Simulation summary

| crystal | space group | case | functional | result |
|---|---|---|---|---|
| Mo$_{2}$WTa$_{2}$C$_{5}$ | P3m1 | +3% biaxial strain parallel to (0001), zero out-of-plane strain | DFT (PBEsol) | density of electronic states g(E) within roughly 0.2 eV on either side of the Fermi level 0.436 states/eV per atom; strain energy per atom 43.53 meV atom⁻¹; average in-plane normal stress (+ tensile, − compressive) 21.41 GPa |
| LuInAl2As4 | P4/mmm | on the lattice of ScInAl2As4 | LAK | density of electronic states g(E) within roughly 0.2 eV on either side of the Fermi level 0.264 states/eV per atom |